Calculated properties

At the PBEsol level, Ag₃Zn₃In (0001) in P6₃/m, no. 176 (film thickness 11.6 Å) shows a near-Fermi-level density of states (DOS, window half-width ≈ 0.2 eV) of 0.276 states/eV per atom.
At the PBEsol level, NaAlSi (100) in P4/nmm, no. 129 (film thickness 6.2 Å) shows a near-Fermi-level density of states (DOS, window half-width ≈ 0.2 eV) of 0.332 states/eV per atom.